First-principles data

At the r2SCAN level, the Vac_Hf⁰ defect in rhombohedral HfCoF6 [R-3, no. 148] (pure-element reservoirs, 32-atom supercell) (remark: doubtful: the cell isn't fully relaxed) shows a ΔE_f of 15.44 eV. According to HSE06, the Ge_V defect in cubic V2HfO7 [Pa-3, no. 205] (1/8 substitution) has a substitution energy of 5.75 eV. At the r²SCAN+rVV10 level, tetragonal Ni2TaMg [P4/mmm, no. 123] shows an average DOS within approximately ±0.2 eV of the Fermi level of 0.511 states/eV per atom and a mean magnitude of the group velocity on the Fermi surface of 4.255 10⁵ m/s. At the PBEsol level, the (100) face of monoclinic Ga2In3Mg4 [C2/m, no. 12] (thickness t = 9.2 Å) (remark: doubtful) shows an average DOS within approximately ±0.2 eV of the Fermi level of 0.481 states/eV per atom. According to HSE06, a neutral Ca-on-Mg antisite in BaCaMgZn [F-43m] (32-atom cell) has an average DOS within approximately ±0.4 eV of the Fermi level of 0.755 states/eV per atom. According to PBEsol, Cr substituting for Si in C54 TiSi2 [Fddd] (1 in 24) has an average DOS within approximately ±0.4 eV of the Fermi level of 0.439 states/eV per atom. At the WC level, the (100) face of tetragonal Al2Rh2Ca [P4/mbm, no. 127] (thickness t = 11.1 Å) (remark: doubtful: it includes the strain energy of another functional's geometry) shows a γ_surf of 2.05 J/m^2. At the HSE06 level, tetragonal BiLaO2Te [I4mm, no. 107] shows a cell parameter a of 4.051 angstrom and a lattice constant c of 12.86 angstrom. At the PBEsol level, the Y_Rh defect in L12 Rh3Ti (1/24 substitution) shows an average DOS within approximately ±0.4 eV of the Fermi level of 0.844 states/eV per atom. At the GW (G0W0 from HSE06) level, the F_i⁰ defect in rhombohedral FeTlF6 [R-3, no. 148] (simulation box of 32 atoms) shows a calculated energy gap between occupied and unoccupied states of 3.997 eV. According to EV93, the Ni_Ag defect in trigonal Zn7Ag2 [P-31m, no. 162] (1/6 substitution) has an average DOS within approximately ±0.4 eV of the Fermi level of 0.281 states/eV per atom. At the rVV10 level, monoclinic SnTi2NbS8 [C2, no. 5] shows a formation energy from the elements of -1.09 eV/atom.